Calculated properties

With r²SCAN, we obtain for BaRh2Ga3 in Cmcm, orthorhombic a volume of 19.5 Å³ per atom.
With Meep, on r2SCAN with the gap of HSE06, we obtain for In4GeSb2Te in I-42m, tetragonal a wire-grid extinction ratio at 193 nm of 11.6 dB and a wire-grid transmittance at 193 nm of 28 %.
With r²SCAN, we obtain for Gd4O4Se3 in Cm, monoclinic a volume of 18.8 Å³ per atom.
With r2SCAN+rVV10, we obtain for Sc3Ni4Si4(114) in Immm, orthorhombic (NSP calculation) a work function of 4.18 eV.
With r²SCAN, we obtain for Os2NbGa in Fm-3m a shear modulus of 131 GPa and a Young's modulus of 340 GPa.
Calculations on lithium zinc silicate(010) in Pmn21, orthorhombic with r2SCAN+U yield a surface energy of 0.59 J/m².
With r²SCAN, we obtain for ordered Na0.75Li0.25GaSi2O6 in P2, monoclinic a calculated Kane energy of the transition across the least direct gap of 1.53 eV.
When OsAsS (P21/c) is measured, the optical gap is 1.3 eV (298 K, approximate, diffuse reflectance). With HSE06, we obtain for arsenopyrite-type OsAsS a calculated band gap of 1.91 eV.
Calculations on Ta4Ir5(301) in I4/mmm, tetragonal with r²SCAN yield a surface energy of 2.50 J/m².
Calculations on ThTc2Al10(110) in Cmcm, orthorhombic with r²SCAN yield a surface energy of 1.63 J/m².
Calculations on LiSrAs(210) in Pnma, orthorhombic with r²SCAN yield an ionization potential of 3.86 eV.
With r²SCAN, we obtain for Ti2Co6C in Fm-3m, cubic a largest atomic moment of 0.56 μB, a magnetisation of 0.25 T and a size of the spin polarisation at Fermi level of 86 %.